DFT results

| formula | space group | case | functional | remark | calculated band gap [eV] | measured |
|---|---|---|---|---|---|---|
| Hf₄TaN₄(001) slab | I4/m | 9.1 Å film | GGA-PBEsol | - | 0.00 | - |
| TaMo | P4/nmm | - | GGA-PBEsol | - | 0.00 | - |
| TaNbN₂(112̄0) slab | P6̄m2 | 4.4 Å film | GGA-PBEsol | - | 0.00 | - |
| plutonium oxybromide (PuOBr) | P4/nmm | (100) slab, 10.1 Å film | HSE06 hybrid DFT | doubtful | 2.43 | - |
| strontium monofluorophosphate (SrPO₃F) | P2₁/c | (001) slab, 10.3 Å film | HSEsol | - | 6.60 | - |
| Sc₃Pd₂In₃ | P6̄2m | - | HSE06 hybrid DFT | - | 0.00 | - |
| Sc₄In₄Te₃Se₅ | Cm | - | GGA-PBEsol | - | 0.15 | - |
| niobium dioxyfluoride (NbO₂F) | Imma | - | HSE06 hybrid DFT | - | 3.41 | NbO2F (ReO3 type, Pm-3m): optical gap 3.1 eV (diffuse reflectance) |
| PbCd₃S₄ | Cm | - | GGA-PBEsol | - | 1.29 | - |
| InGa4As4Sb | Cm | (010) surface, 8.2 Å film | HSE06 hybrid DFT | - | 1.55 | - |
| neptunyl(VI) fluoride (NpO₂F₂) | R3̄m | atomically thin sheet, 1 layer | HISS | - | 5.41 | - |
| Rh8Pd | I4/mmm | - | HSE06 hybrid DFT | - | 0.00 | - |